Computed values

Crystal, Symmetry, Theory, Average volume per atom [Å³/atom]
Mn2GaGe, I4mm, r²SCAN, 15.7